Within PBEsol, Sn2CuAu7Ag (Cm) (-1.5% strain applied along the [100] axis) is found to have a near-Fermi-level density of states (DOS, window half-width ≈ 0.4 eV) of 0.316 states/eV per atom, an E(ε) − E(0) of 0.503 meV/atom and a longitudinal stress in uniaxial tension (+) or compression (−) of -0.598 GPa.

C4Br2F6Te (C2/c) (lattice parameters set to C4Cl2F6Te values) was studied in AM05 (remark: doubtful), where its directionally averaged hole effective mass (harmonic mean) equals 2.016 m_0.

Within r2SCAN+SOC, Co2SmP2 (I4/mmm) (-1.6% strain applied along the [001] axis) (remark: doubtful: the cells may be in different spin or electronic states, so their differences needn't come from the stated change) is found to have a total magnetic moment per atom of 1.40 μB per atom.

Within HSE06, IrMn3Ag2 (Pm) (-1% biaxial strain in the (001) plane) is found to have a near-Fermi-level density of states (DOS, window half-width ≈ 0.2 eV) of 0.386 states/eV per atom, a near-EF spin polarization of -16.14 % and a largest on-site spin moment of 4.516 μ_B.

TiW3Se8 (P-6m2) was studied in LDA, where its near-Fermi-level density of states (DOS, window half-width ≈ 0.4 eV) equals 0.176 states/eV per atom.

Within MACE-MPA-0 (machine-learned potential), ordered Ba0.5Ca0.5TiO3 (Pmm2) is found to have a volume of 12.7 A^3/atom.

Within r2SCAN, YLuAu6 (Pmm2) (+1.5% uniaxial strain along [001]) is found to have a volume of 19.5 A^3/atom.

Cu3N (Pm-3m) was studied in PBEsol, where its isotropic shear modulus μ (Hill approximation) equals 42.21 GPa, its isotropic Young's modulus in the Voigt–Reuss–Hill (VRH) scheme equals 114.5 GPa, its elastic tensor component C11 equals 279.7 GPa, its elastic tensor component C12 equals 59.75 GPa, its elastic tensor component C44 equals 19.33 GPa and its Poisson's ratio (Voigt–Reuss–Hill average) equals 0.356.